We ran RPBE//rev-vdW-DF2 on the reaction Rh(C2H4)(Cp)* → Rh(Cp)* + C2H4* on Rh(100) (remark: a bond is so stretched that an adsorbate may be little more than its pieces; a pose with a barely broken bond is lower; the barrier may be far too high, as the path may not begin at the reactant's lowest pose) and found that its activation barrier from the adsorbed reactant is 0.61 eV.

When the reaction AlF2* → AlF* + F* on Al-terminated NiAl(100) is calculated with r2SCAN+rVV10//rev-vdW-DF2 (remark: the same calculation in rev-vdW-DF2 missed its lab check), the activation barrier from the adsorbed reactant is 0.56 eV.

We ran r2SCAN+rVV10//rev-vdW-DF2 on the reaction Hf(CpH)(NH2)* → Hf(CpH)* + NH2* on Hf/N-terminated HfN(100) (remark: the same calculation in rev-vdW-DF2 missed its lab check) and found that its activation barrier from the adsorbed reactant is 1.30 eV.

We ran rev-vdW-DF2 on the reaction Ir(chd)* → Ir(cyclo[CH2CHCHCHCHCH])* + H* on Ir(211) (chd: 1,3-cyclohexadiene) (remark: this method missed its lab check; the barrier may be far too high, as the path may not begin at the reactant's lowest pose) and found that its activation barrier from the adsorbed reactant is 0.36 eV.

We ran rev-vdW-DF2 on the dissociation of adsorbed Si₂H₆ into adsorbed SiH₃SiH₂ and H on Br-precovered Mo(110) (3.6 Br atoms per nm²) (1.12 nm² cell) (remark: this method missed its lab check on clean surfaces' barriers; an adsorbate has partly split; it may split as it lands; a reactant or product has no intact minimum; further bonds break past the saddle) and found that its activation barrier from the adsorbed reactant is 0.04 eV.

When the reaction Al(N(CH3)2)(acac)* → Al(acac)* + N(CH3)2* on Al-terminated Ni2Al3(10-11) (acac: acetylacetonate) is calculated with optB88-vdW//rev-vdW-DF2 (remark: the same calculation in rev-vdW-DF2 missed its lab check), the activation barrier from the adsorbed reactant is 0.60 eV.

When the reaction Al(acac)(CH3)2* → Al(acac)(CH3)* + CH3* on Ni(111) (acac: acetylacetonate) is calculated with r2SCAN+rVV10//rev-vdW-DF2 (remark: the same calculation in rev-vdW-DF2 missed its lab check; a pose with a barely broken bond is lower; DFT didn't follow the whole path), the activation barrier from the adsorbed reactant is 0.21 eV.

We ran optB88-vdW//rev-vdW-DF2 on Mo(NH₃)P(PF₃)₄* → Mo(NH₃)P(PF₃)₃* + PF₃* on the Mo/N-terminated β-Mo₂N(001) surface (remark: the same calculation in rev-vdW-DF2 missed its lab check) and found that its activation barrier from the adsorbed reactant is 0.80 eV.

We ran optB88-vdW//rev-vdW-DF2 on the reaction Si2H6* → SiH3SiH2* + H* on Si-terminated tetragonal WSi2(112) precovered with 16.9 F per nm² (1.24 nm² cell) (remark: the same calculation in rev-vdW-DF2 missed its lab check on clean surfaces' barriers; the surface itself rearranges; the layer rearranges into a lower form than its reference; the layer has a lower arrangement that the search missed; counts from the reactant's rearranged layer; the top may be too high, as its layer is in a higher form than the reactant's; may include a further rebuilding of the surface) and found that its activation barrier from the adsorbed reactant is 1.61 eV and its reverse activation barrier from the separately adsorbed products is 1.14 eV.

We ran optB88-vdW//rev-vdW-DF2 on the reaction HF* → F* + H* on Al-terminated RuAl(100) precovered with 14.9 F per nm² (1.07 nm² cell) (remark: the same calculation in rev-vdW-DF2 missed its lab check on clean surfaces' barriers; the surface itself rearranges; the layer rearranges into a higher form than its reference, and a lower one may exist) and found that its activation barrier from the adsorbed reactant is 0.73 eV, its reverse activation barrier from the separately adsorbed products is 1.81 eV and its energy of the transition state relative to the gas-phase reactant is 0.38 eV.

When the reaction SiCH3* → CH3* + Si* on Ni/Si-terminated NiSi(010) (axes b < a < c) is calculated with rev-vdW-DF2 (remark: this method missed its lab check), the activation barrier from the adsorbed reactant is 0.86 eV.

When the reaction CH3NH* → CH2NH* + H* on Si-terminated HfSi(210) (axes b < c < a) is calculated with r2SCAN+rVV10//rev-vdW-DF2 (remark: the same calculation in rev-vdW-DF2 missed its lab check), the activation barrier from the adsorbed reactant is 0.99 eV.